Simulation summary

According to r2SCAN+D3(BJ), TaTi₂Se₆ (#12) (ε_biax = -3.6% in the (001) plane) has a V/N of 21.9 Å³ per atom.

According to r²SCAN, TiPtAl₂ (#123) has a density of states within about 0.2 eV of the Fermi energy of 0.337 states/eV per atom, an average band velocity magnitude at E_F of 4.414 10⁵ m/s, a shear modulus (VRH average) of 66.56 GPa, a VRH-averaged elastic modulus E of 174.3 GPa, a C11 of 215.6 GPa and a C12 of 107.9 GPa.

At the r²SCAN level, TiWMoCo (Imm2) shows a density of states within about 0.2 eV of the Fermi energy of 0.712 states/eV per atom, an average band velocity magnitude at E_F of 3.967 10⁵ m/s, a spin polarization around the Fermi energy of 23.18 %, a shear modulus (VRH average) of 85.42 GPa, a VRH-averaged elastic modulus E of 226.4 GPa and a highest spin magnetic moment among all atomic sites of 1.626 Bohr magnetons.

At the PBEsol level, VSe (P63/mmc) (+2.4% uniaxial strain along [1-100], other dimensions held) (remark: not the ground state) shows a theoretical E_gap of 0.00 eV.

At the BLYP level, nickel(II) oxide (#87) (in the unit cell of ZnO) shows a density of states within about 0.2 eV of the Fermi energy of 0.858 states/eV per atom, a spin polarization around the Fermi energy of -92.52 % and a highest spin magnetic moment among all atomic sites of 1.557 Bohr magnetons. When unstrained NiO (Fm-3m) is measured, the ordered moment is 1.81 μB (single crystal, for Ni, form factor extrapolated to Q = 0, neutron diffraction).

At the r²SCAN level, Ti5C6 (Cmmm) (on the lattice of Ti5B6) shows a density of states within about 0.4 eV of the Fermi energy of 0.370 states/eV per atom.

According to PBEsol, ordered Pb₂ZnSe₂.₅Te₀.₅ (#156) (in the unit cell of Cd₄Zn₂Se₅Te) has a density of states within about 0.4 eV of the Fermi energy of 0.195 states/eV per atom.

According to HSE06, delafossite CuAlO2 (R-3m) (+3% uniaxial strain along [1-100]) has a distance from oxygen to the furthest atom in its first coordination sphere of 1.949 Å.

At the HSE06 level, MnCrF₅ (#15) shows a net spin moment of 1.14 μB per atom.

According to PET-OMat-S (machine-learned potential), lithium carbodiimide (#139) (ε_biax = +0.5% in the (001) plane) has a total energy per atom referenced to zero strain of 0.127 meV per atom and a direction-averaged in-plane stress σ_ip (positive for tension) of 0.339 GPa.

At the PBEsol+SOC level, Pt₂Pd₃Si₄ (#156) (at 2.5 gigapascals) shows a density of states within about 0.2 eV of the Fermi energy of 0.392 states/eV per atom.

At the HSE06 level, CdSnMg₂Te₄ (#82) shows an effective mass of electrons of 0.52 m0.

At the MACE-MPA-0 (machine-learned potential) level, ordered LaZn₁.₅Cd₂.₅ (#5) (remark: without LO-TO splitting) shows a highest Γ-point phonon frequency of 196 cm^-1.

According to HSE06, Pd₃Si (#221) has a K_0 of 194 GPa.

At the HSE06 level, Rh₅Ag (#65) shows a theoretical E_gap of 0.00 eV.

At the HSE06 level, tricalcium aluminate (#139) shows an E_f of -3.06 eV atom⁻¹. In the lab, Ca3Al2O6 (Pa-3) shows a formation enthalpy of -3584.9 kJ/mol (298 K).